Calculated properties

Crystal	Symmetry	Functional	Net magnetic moment [μB/atom]
tetragonal TaHgLiS4	I-4	r2SCAN+rVV10	0.00